Calculated properties

[r2SCAN meta-GGA] ZrSc2N3 in P-3m1, #164, Pb_Zr center, 1 in 4: substitution energy = 7.52 eV
[DFT (PBEsol)] In2ZnRh4Fe in P4/mmm, #123: density of states within about 0.4 eV of the Fermi level = 0.451 states/eV per atom, spin polarisation near the Fermi level = -43.58 %, shear modulus (Hill average) = 74.33 GPa, Young's modulus (Hill average) = 197.7 GPa, elastic constant C11 = 308.5 GPa, elastic constant C12 = 113.0 GPa
[HISS] Ga3Ag8Ba3 in P-1, #2, V_Ba^0 center (18-fold site), 28-atom cell: density of states within about 0.4 eV of the Fermi level = 0.368 states/eV per atom
[r2SCAN+D3(BJ)] ordered Zr0.5Ti0.5SnSe4 in P3m1, #156, Pb_Sn center (site 2 of 2), 1 in 6: computed widest gap near the Fermi level = 0.235 eV, computed gap between filled and empty levels = 0.235 eV
[SevenNet-l3i5 (machine-learned potential)] ordered CdAs1.25P0.75 in P1, #1: shear modulus (Hill average) = 13.25 GPa, Young's modulus (Hill average) = 36.24 GPa, highest zone-centre vibration of the computed cell = 322.8 cm⁻¹, energy of mixing from CdP2 and CdAs2 in the Pna21 structure = 20.72 meV/atom, Poisson's ratio (Hill average) = 0.367, longitudinal speed of sound in a polycrystal = 3.683 km/s
[r2SCAN+D3(BJ)] CuSO3 in C2/m, #12, N_O center (2-fold site), 1 in 18: computed widest gap near the Fermi level = 2.472 eV, computed gap between filled and empty levels = 0.658 eV
[MACE-MPA-0 (machine-learned potential)] AgLaCaSe3 in P2_1/m, #11 (remark: without LO-TO splitting): highest zone-center phonon = 171 cm⁻¹
[vdW-DF3-opt1] MgZr in P4/nmm, (100) surface, 9.2 Å film: computed band gap = 0.00 eV